Computed values

SrAu6Al3 (P1, No. 1)
functional: r2SCAN meta-GGA
colour CIELAB (L*): 84
colour CIELAB (a*): 0.00
colour CIELAB (b*): 3
colour CIELAB (C*): 3

SrNi2Cu (R-3m, No. 166)
functional: r2SCAN meta-GGA
unscreened plasma energy of free electrons: 4.75 eV
least unscreened plasma energy over polarisations: 2.66 eV
lowest plasmon: 6.73 eV
plasmonic quality −ε1/ε2 at 633 nm: 0.23
sunlight absorbed by an opaque piece: 44 %
daylight through a 10 nm film: 35 %

MgZr5Rh6 (Immm, No. 71)
functional: r2SCAN meta-GGA
unscreened plasma energy of free electrons: 3.98 eV
least unscreened plasma energy over polarisations: 3.21 eV
lowest plasmon: 12.40 eV
sunlight absorbed by an opaque piece: 43 %
daylight through a 10 nm film: 37 %
width of hyperbolic range: 0.00 eV

Ag2AlS3 (Imm2, No. 44)
functional: r2SCAN meta-GGA
field gradient Vzz (Ag): 4.09 ×10²¹ V/m²
field gradient's asymmetry (Ag): 0.46
field gradient Vzz (Al): -0.84 ×10²¹ V/m²
field gradient's asymmetry (Al): 0.31
quadrupole coupling size (Al): 2.98 MHz
highest NQR line (Al): 0.878 MHz

AgCoMnCl6 (P-31c, No. 163)
functional: r2SCAN+U
mean Bader charge (Ag): 0.79 e
mean Bader charge (Co): 1.28 e
mean Bader charge (Mn): 1.54 e
mean Bader charge (Cl): -0.60 e

Mn2PdCuSb2 (R3m, No. 160)
functional: r2SCAN + SOC
orbital moments (spins along c, Pd): 0.009 μB
orbital moments (spins along c, Cu): 0.007 μB
orbital moments (spins along a, Pd): 0.012 μB
orbital moments (spins along a, Cu): 0.006 μB

NbV3W2 (Cmmm, No. 65)
functional: r2SCAN meta-GGA
mean Bader basin volume (Nb): 16.5 Å³
mean Bader basin volume (V): 11.0 Å³
mean Bader basin volume (W): 19.7 Å³

Ba3ScMo2O9 (Cm, No. 8)
functional: HSE06 hybrid DFT
calculated band gap: 1.38 eV

Sc3Zr2NbN6 (C2/m)
functional: HSE06 hybrid DFT
calculated band gap: 0.00 eV

Li3Co9O16 (P1)
functional: r2SCAN+U
electrons per atom (filled shells, Co 3d): 7.1
band centre from the valence band top (filled shells, Co 3d): -2.80 eV
electrons per atom (filled shells, O 2p): 5.0
band centre from the valence band top (filled shells, O 2p): -3.66 eV

Cu5ZnP (P4/mmm, No. 123)
functional: r2SCAN meta-GGA
electrons per atom (filled shells, Cu 3d): 9.7
band centre from the Fermi level (filled shells, Cu 3d): -3.37 eV
electrons per atom (filled shells, Zn 3d): 10
band centre from the Fermi level (filled shells, Zn 3d): -7.61 eV
electrons per atom (filled shells, P 3p): 4.3
band centre from the Fermi level (filled shells, P 3p): -4.90 eV

Ni2Pd5 (I4/mmm, No. 139)
functional: r2SCAN meta-GGA
magnetisation: 0.39 T
spin polarisation at Fermi level: -64 %